First-principles data

Calculations on Ir2CuSn (Fm-3m, cubic) with PBEsol yield an average volume per atom of 14.7 Å3/atom.
Calculations on La3FeSb (P4mm, tetragonal) with r2SCAN+rVV10 yield a heat of formation of -0.49 eV atom⁻¹.
Calculations on Pb2Sn2S3Te (Pmmm, orthorhombic) with r2SCANh yield an average volume per atom of 27.6 Å3/atom.
With r2SCAN, we obtain for Re3Ru5 (P-6m2, hexagonal) a D(E) averaged from about 0.2 eV below to about 0.2 eV above EF of 0.692 states/eV per atom.